Computed values

[HSE06] rhodium aluminum germanide (Rh2Al2Ge) in P-3m1, No. 164: calculated band gap = 0.00 eV
[PBEsol] rubidium strontium tantalum oxide (RbSr2TaO5) in Immm, No. 71, (100) surface plane, d_slab = 8.0 Å: electron affinity (EA) = 1.14 eV
[r2SCAN] potassium aluminum sulfide (KAlS2) in C2, No. 5, substitutional Sn impurity at the Al site (site 2 of 2), 1 out of 8: calculated maximum gap around the Fermi energy = 1.924 eV, calculated HOMO-LUMO gap = 0.710 eV
[r²SCAN+rVV10] Pd2Te2SeS in P21: lattice parameter along the a axis = 5.891 Å, b-axis lattice constant = 8.294 Å, c = 5.994 Å
[r2SCAN] W-Pt-Cu-Ag compound WPt3CuAg in I4/mmm, No. 139: average volume per atom = 15.1 Å3/atom
[optB88-vdW] iridium nickel germanide (Ir2NiGe4), slab model of the (001) surface, ≈11-Å-thick layer, indices in the ordered crystal's lattice basis: N(E) within ~0.2 eV of E_F = 0.544 states/eV per atom
[BEEF-vdW] La5AgIn4 in P4/mmm, (110) surface, 10.4 Å film: N(E) within ~0.2 eV of E_F = 1.073 states/eV per atom
[r²SCAN+D3(BJ)] Sb4SSeTe4 in R3m, neutral Te vacancy (site 3 of 4), 40-atom cell: mean radial displacement of the defect's first coordination shell (positive outward) = -0.249 Å, maximum displacement of a host atom from its unrelaxed position = 0.267 Å
[r²SCAN+SOC] molybdenum silicide (MoSi2) in Pnma, No. 62, (001) surface plane, d_slab = 16.7 Å: N(E) within ~0.2 eV of E_F = 0.163 states/eV per atom
[r2SCAN] Ge2Si in Cmc21, (100) surface, 11.8 Å film, hydrogen-capped: IP = 4.54 eV
[PET-MAD-S 1.6 (machine-learned potential)] MgZn3SSe3 in P3m1, No. 156: formation energy from the elements = -1.03 eV atom⁻¹
[Stillinger-Weber (force field)] CdHg3STe3 in Amm2: average volume per atom = 31.3 Å3/atom
[rVV10] Co-Mg-In compound CoMgIn3 in Pm-3m, No. 221 (remark: doubtful: the cell and its end members may not have kept one structure): formation energy referenced to the Pm-3m phases of CoIn4 and CoMg4 = 1.357 meV atom⁻¹
[r2SCAN] hafnium gallium nitride (Hf6Ga2N) in Fm-3m, No. 225: average volume per atom = 18.2 Å3/atom
[MACE-MPA-0 (machine-learned potential)] CaNiAsN(100) surface in P4/nmm, No. 129, d_slab = 7.3 Å: E_surf = 0.95 J m⁻²
[r2SCAN] InSbNb2O8 in C2, No. 5: average volume per atom = 12.1 Å3/atom
[r2SCAN] zircon-type GdCrO4(110) surface, d_slab = 5.1 Å: net magnetic moment μ = 1.33 Bohr magnetons per atom
[r2SCAN] Mo-Al compound MoAl in Fd-3m, No. 227, (001) surface plane, d_slab = 4.6 Å: E_surf = 2.54 J m⁻²
[HSE06] scandium lead bismuth oxide (ScPb2BiO6) in P21/c, No. 14, (010) surface plane, d_slab = 5.8 Å: mean nearest-neighbour (NN) spacing = 2.068 Å, distance between the top and bottom atomic planes of the slab = 5.496 Å, shortest interatomic contact = 1.978 Å
[HSE06] strontium tin lead hydride (Sr2SnPbH12) in R-3, No. 148: calculated band gap = 0.94 eV
[r²SCAN+D3(BJ)] titanium sulfide (TiS2) in P63mc, No. 186, nanosheet, 1 ML: electron affinity (EA) = 5.77 eV
[HSE06] Mg2ZrTi, (110) film, about 8 Å thick: work function = 3.50 eV
[optB88-vdW] Nb-Ru-Al compound Nb2RuAl3 in P63/mmc, No. 194, (10-10) surface plane, d_slab = 8.9 Å: N(E) within ~0.2 eV of E_F = 0.620 states/eV per atom
[PBEsol] Y-Ir-Ag compound Y3IrAg2 in P-3m1, No. 164, (10-10) surface plane, d_slab = 4.3 Å: E_surf = 1.28 J m⁻²
[r²SCAN+rVV10] manganese cobalt silicide (MnCo2Si) in P4/mmm, No. 123, neutral vacancy on the Mn sublattice, 32-site supercell: N(E) within ~0.4 eV of E_F = 0.485 states/eV per atom, total spin moment m_s of the cell = 33.22 Bohr magnetons, maximum local spin moment = 3.112 Bohr magnetons
[HSE06] cesium magnesium arsenide (Cs4MgAs2) in R-3m, No. 166: C44 = 3.26 GPa, ν_VRH = 0.310, polycrystalline P-wave velocity = 2.311 km s⁻¹, transverse elastic wave velocity in the polycrystal = 1.214 km s⁻¹, Debye temperature from elastic constants = 110.3 K
[r2SCAN] Fe-Ir-Ni compound Fe4Ir3Ni in C2/m, No. 12, substitutional Ru impurity at the Ir site (next to 8 Fe and 4 Ni), 1 out of 12 (remark: not the ground state): N(E) within ~0.4 eV of E_F = 1.087 states/eV per atom, spin polarization around the Fermi energy = -0.33 %, total spin moment m_s of the cell = 49.49 Bohr magnetons, maximum local spin moment = 2.826 Bohr magnetons
[PBEsol] NbV4Mn5 in P4/mmm: frequency of the lowest Γ-point optical mode (negative values denote imaginary frequencies) = 72.19 1/cm
[HSE06] molybdenum manganese aluminum carbide (Mo3MnAl2C2) in P3m1, No. 156, (11-20) surface plane, d_slab = 7.4 Å: net magnetic moment μ = 0.37 Bohr magnetons per atom
[r²SCAN+SOC] barium zinc oxide (BaZnO2) in Pnma, No. 62, (100) surface plane, d_slab = 6.0 Å: electron affinity (EA) = 1.30 eV
[r2SCAN] Mn4CuAl5 in P4/mmm, (110) surface, 3.9 Å film (remark: doubtful): E_surf = 1.60 J m⁻²
[PBEsol] Ta-Nb compound Ta8Nb in I4/mmm, No. 139, (110) surface plane, d_slab = 7.0 Å: E_surf = 2.65 J m⁻²